- Zn6S5Se (space group P3m1), +1.5% biaxial strain in the (0001) plane, other dimensions held: HSE06@PBE calculated minimum vertical band gap 2.649 eV
- O₃PbTi (space group No. 99), +3.6% biaxial strain in the (001) plane, other dimensions held: GW (G0W0@PBE) calculated minimum vertical band gap 3.360 eV
- MoO₆W (space group No. 85), -2.25% uniaxial strain along [100]: HSE06@PBE calculated minimum vertical band gap 2.468 eV
- B₄N₃P (space group No. 25): DFT (LDA) calculated minimum vertical band gap 1.083 eV